Ta2O5 with an amorphous structure, reaction Ta-O + NH3 → Ta-NH2 + H-O of one molecule with one Ta-O bond, attack at the Ta of one TaO6 unit, 2.07 Å bond taken as typical, leaving O shared by 3 Ta at 106° and 106° to this bond; PBE0-D3(BJ) on r²SCAN+rVV10 geometries (remark: a learned potential made the glass); calculated gap of the cell at Γ (before the molecule comes) 5.48 eV; calculated gap of the cell at Γ (with the molecule beside it, before it reacts) 5.42 eV
lone Co ad-atom on Cu(100); r²SCAN+rVV10; distance to the nearest Cu atom (at the easiest hop's saddle) 2.30 Å; height above the clean surface's outermost atom (at the easiest hop's saddle) 1.81 Å; Bader charge (at the easiest hop's saddle) 0.16 e; magnitude of its Hirshfeld spin moment (at the easiest hop's saddle) 2.16 μB
a-Al2O3 functionalized with OH at 7.2 groups/nm², reacted CO2 (turned into CHO3 (with OH from the slab, on Al)), at a coverage of 0.90/nm²; r²SCAN on r²SCAN+rVV10 geometries (remark: one small patch, and a learned potential made the glass; the surface is metastable, as it has a lower form; other products may be lower); shift of the vacuum level by the adsorbate (relative to the adsorbate-free surface) 0.03 eV
a-Al2O3/a-In3GaZn2O8 interface with a nearby oxygen vacancy, 0.4 angstroms inside the Al2O3 (amorphous) from interface 1; TASK (remark: one site in one model; shallow levels aren't counted; a lower structure may be missing); stable charge across the gap of amorphous In3GaZn2O8 2 e
gas-phase ligand exchange between SiH3N(CH3)2 and Al(CH3)3 to give SiH2(CH3)(N(CH3)2) and AlH(CH3)2; r²SCAN-D4//ωB97X-D3(BJ) (remark: not checked against measurements); activation enthalpy at 298 K (from separated reactants, singlet path) 37.6 kJ/mol
elemental silicon-I, interstitial Ge, lowest formation energy configuration for each q; r2SCAN; lowest principal value of the elastic dipole (positive if it expands the crystal) (charge 0) 4.3 eV; middle principal value of the elastic dipole (positive if it expands the crystal) (charge 0) 7.0 eV; highest principal value of the elastic dipole (positive if it expands the crystal) (charge 0) 16.1 eV
the Σ35 (513)[11-2] symmetric tilt grain boundary in rock-salt TaC; PBEsol (remark: not checked against measurements); grain boundary energy 2.353 J/m²
clean Ge(001)-2×1, reaction SiH2Cl2(g) → SiHCl2* + H* (dissociative adsorption) at neighbouring atoms of two dimers in one row (bare Ge and bare Ge), 2.56 nm² cell; HSE06-D3(BJ)//r²SCAN+rVV10 (remark: not checked against measurements); adsorption energy before reaction (negative if bound) -0.71 eV; reaction energy (from the separated reactants to the product) -1.57 eV
free-standing (112) slab of tetragonal (P42/nmc) HfO2 with 5 cation layers, 3.6 x 3.6 x 5.2 Å reference cell for hkl, uncovered surfaces, symmetry kept fixed; HSE06 on r²SCAN+rVV10 geometries (remark: not checked against measurements; keeps its phase only while its symmetry is held); surface energy (mean of both faces) 1.77 J/m2; energy relative to the bulk monoclinic (P21/c) phase 957.0 meV per cation; magnitude of the difference between its faces' vacuum levels 0.00 eV
the gas-phase dissociative electron attachment e⁻ + GeH(NH2) → Ge(NH2) + H⁻; r²SCAN-D4//ωB97X-D3(BJ) (remark: not checked against measurements); thermochemical threshold energy at 0 K 2.18 eV
amorphous In-Ga-Zn-O (In:Ga:Zn = 2:1:1), O atom (bonded to 1 In, 1 Ga and 2 Zn; 2.97 Å from the defect) at an O vacancy holding two H (charge +2; as one H on metal and a hydroxyl; the missing O was bonded to 4 In; nearest metals In at 2.0 Å, In at 2.3 Å, In at 2.4 Å, In at 2.7 Å and In at 3.6 Å); r2SCAN (remark: not checked against measurements; a learned potential made the glass; without the cell's charged background, about 0.2 eV higher per unit of positive charge; with the core hole its sign may differ); initial-state O 1s binding-energy shift (relative to its element's mean in the defect-free film) -0.03 eV; initial-state O 1s binding-energy shift (relative to the same atom without the defect) 0.24 eV
CuI(110), reaction Cu(CO)* + CO(g) → Cu(CO)2* at a top Cu atom (originally bonded to 3 I), 1.52 nm² cell; HSE06-D3(BJ)//r²SCAN+rVV10 (remark: not checked against measurements; a state may be metastable; includes a rearrangement of the surface); reaction energy of the ligand's uptake 0.32 eV
a free-standing (001) film of 2 cation layers cut from polar orthorhombic (Pca21) Hf0.5Zr0.5O2, polar axis c, Hf and Zr in alternate planes, with 2 H2O taken up on each face and 1 × (H⁺ taken off on the positive face and H⁺ added on the negative face) per 26 Å² cell; HSE06 on r²SCAN+rVV10 geometries (remark: not checked against measurements; sensitive to the arrangement of H); vacuum level at the polarization's positive face minus that at its negative face -0.14 eV
the gas-phase reaction WCl5 + NH3 → WCl4(NH2) + HCl; PBE0-D3(BJ) (remark: not checked against measurements; spin-orbit coupling is treated only roughly; the barrier from the reactants' complex may be much higher); activation enthalpy at 298 K (one step, from separated reactants) 11.2 kJ/mol; activation entropy at 298 K and 1 bar (one step, from separated reactants) -148 J/(mol K)
silyl-transfer reaction InCl3 + Si2H6 → In(SiH3)Cl2 + SiH3Cl in the gas phase; PBE0-D3(BJ)//ωB97X-D3(BJ) (remark: not checked against measurements); activation enthalpy at 298 K (from separated reactants, singlet path) 91.7 kJ/mol
the reaction CHCHCHC* + O* → CCHCHC* + OH* on Mo(110); rev-vdW-DF2; C-H distance in the transition state (breaking bond) 1.59 Å; H-O distance in the transition state (forming bond) 1.23 Å; magnitude of the transition state's imaginary frequency (rigid slab) 1454 cm-1; net Bader charge on the adsorbate in the transition state -2.56 e; zero-point correction to the forward barrier -0.12 eV
wurtzite Al0.67Sc0.33N with Y on 8.33% of the cation sites, (0001) film at +2% biaxial strain, one quasi-random Al28Sc16Y4N48 cell, single domain; LDA (remark: the same calculation in r2SCAN+rVV10 missed its lab check); piezoelectric constant d33,f of a clamped film (along its normal) 29.03 pm/V
nitrogen substituting for oxygen in amorphous indium gallium zinc oxide (In:Ga:Zn = 1:1:2), O site, d(O–Ga) = 1.86, 1.88 Å and d(O–Zn) = 1.99 Å in the pristine structure, EF = E_CBM, chemical potentials from ½N2 and ½O2; HSE06 (relaxed in HSE06) (remark: a learned potential made the glass; not checked against measurements, and a related check on crystals missed; one site in one model; includes a lasting rearrangement of the glass); formation energy (charge +1) 6.10 eV
moly disilicide (#139), substitutional W on the Si site; optB86b-vdW on r²SCAN geometries (remark: not checked against measurements; may not be converged with the cell's size); solution energy (against bulk W and bulk Si) 3.50 eV
amorphous In-Ga-Zn-O (In:Ga:Zn = 3:1:2), O atom (bonded to 2 In and 2 Zn; to 2 In and 1 Zn without the defect; 3.58 Å from the defect) at interstitial H (charge -1; as a hydroxyl; nearest metals In at 2.4 Å, In at 2.5 Å, Ga at 2.6 Å, Zn at 2.7 Å and Zn at 2.8 Å); r2SCAN (remark: not checked against measurements; a learned potential made the glass; metals trap two of the electrons, and in HSE06 such forms are almost never as stable as charge +1; without the cell's charged background, about 0.2 eV higher per unit of positive charge; with the core hole its sign may differ); initial-state O 1s binding-energy shift (relative to its element's mean in the defect-free film) -0.21 eV; initial-state O 1s binding-energy shift (relative to the same atom without the defect) 0.23 eV
gaseous FeO(OH), name: hydroxooxoiron; r²SCAN-D4//ωB97X-D3(BJ) (remark: not checked against measurements; the double hybrid and the other functionals disagree; a ground state's spin is unsure); adiabatic ionization energy 9.18 eV
interstitial H in a stack of monoclinic HfO2(010) between Mo(110) electrodes with 5.6 more O per nm², inside the monoclinic HfO2 film, 10.4 Å off the outer plane of electrode atoms at interface no. 2, 9.4×10¹³ defects per square centimeter; r2SCAN (remark: one site in one model); charge state at the electrode's Fermi level -1 e; number of Bader electrons that the electrode gains from the defect -0.37; Bader charge of the H atom -0.53 e; length of the H atom's shortest bond, to Hf 1.97 Å
solid W(C11H14)(CO)3 (C11H14 has SMILES CC1Cc2ccccc2C1C), molecular crystal, space group P212121, 4 formula units per primitive cell, hypothetical packing copied from the Cr analogue; rev-vdW-DF2; density 2.079 g/cm³; shortest lattice constant 7.422 Å; middle lattice constant 9.882 Å; longest lattice constant 18.038 Å
zinc-blende InP (F-43m), Au on In's site, net spin 3 μB at charge +1 and 2 μB at charge 0; HISS (remark: the spin is unsure; such barriers missed their lab check, and real ones can be far lower); classical capture barrier from the configuration-coordinate curves (hole capture at charge 0) 0.00 eV; Marcus capture barrier (hole capture at charge 0) 0.00 eV
breaking of the In-O bond in a cluster model of In2O3, In(OH)2(H2O)-OIn(OH)2(H2O), on reaction with HF in the aqueous phase, microsolvated by 3 extra waters, 1 mol/L etchant, metal binds the entering ligand first; PBE0-D3(BJ)/SMD//B3LYP-D4 (remark: this method missed its lab check; includes the metal's uptake of water; the metal may hold too few waters; forms with a further bridge, which can be much lower, were left out); Gibbs energy of the reactant complex relative to the separated reactants (25 °C) -56.9 kJ/mol; Gibbs energy of the first transition state relative to the separated reactants (In-F forms, 25 °C) -24.1 kJ/mol; Gibbs energy of the intermediate relative to the separated reactants (with the bond whole and a new group other than water on the metal, 25 °C) -70.1 kJ/mol; Gibbs energy of the second transition state relative to the separated reactants (In-O breaks, 25 °C) -23.7 kJ/mol; Gibbs energy of the product complex relative to the separated reactants (25 °C) -40.6 kJ/mol
an isolated pair of neutral As and Mo atoms, lowest electronic state found, head-on collision, by centre-of-mass energy; scalar-relativistic LDA (remark: not checked against measurements); distance of closest approach (at 1 eV) 1.728 Å; distance of closest approach (at 3 eV) 1.674 Å; distance of closest approach (at 10 eV) 1.547 Å; distance of closest approach (at 30 eV) 1.361 Å; distance of closest approach (at 100 eV) 1.100 Å; distance of closest approach (at 300 eV) 0.855 Å
CHCHCHCCH adsorbed on Hf/N-terminated HfN(100); r²SCAN+rVV10//rev-vdW-DF2 (remark: the same calculation in rev-vdW-DF2 missed its lab check; the program warned about an electronic state); formation energy (against CH4(g) and H2(g)) 6.27 eV
formation of the Hf(NCO)3⁺/NCO⁻ ion pair in electron collisions with free Hf(NCO)4 molecules; B2GP-PLYP-D3(BJ)//ωB97X-D3(BJ) (remark: not checked against measurements); thermochemical threshold energy at 0 K 9.30 eV
indium zinc oxide (amorphous, 1 In per 5 Zn), H atom (of a hydroxyl; nearest O at 0.996 and 1.63 Å; its O has Zn at 1.95 Å (which has 4 O), In at 2.23 Å (5 O)) at interstitial H (charge -1; as a hydroxyl; nearest metals Zn at 2.4 Å, Zn at 2.5 Å, In at 2.6 Å, Zn at 2.7 Å and In at 2.9 Å); LAK on r²SCAN geometries (remark: such values missed their lab check, which had only other elements; a learned potential made the glass; it may ionize in a larger cell; metals trap two of the electrons, and in HSE06 such forms are almost never as stable as charge +1); quadrupole coupling C_Q of ²H 0.197 MHz; field-gradient asymmetry η 0.10
dissociation of adsorbed CN into adsorbed C and N atoms on the Si/Ti-terminated Ti5Si3(0001) surface; rev-vdW-DF2 (remark: not checked against measurements; the program warned about an electronic state); reaction energy (each species adsorbed separately) -1.33 eV
antipolar orthorhombic (Pbca) ZrO2 co-doped with 6.25 cat.% Y and 6.25 cat.% Ta, film constrained in plane to the (001) net of the polar phase, biaxially strained by -2%, own lowest-energy orientation, alloy modeled by one Zr28Y2Ta2O64 SQS; LDA (remark: not checked against measurements); energy relative to the polar Pca21 film -43.3 meV per formula unit
Si dangling bond (backed by three C) with N in place of the Si near the interface of Al2O3 on 4H-SiC(0001), at a depth of 0.9 Å in 4H-SiC, measured from interface 1 between its Si face (0001) and Al2O3; HISS (remark: one site in one model; a metastable level in HSE06; the same calculation in HSE06 missed its lab check); transition level above valence band of 4H-SiC (0/-1) 3.42 eV; transition level above valence band of 4H-SiC (-1/-2) 3.50 eV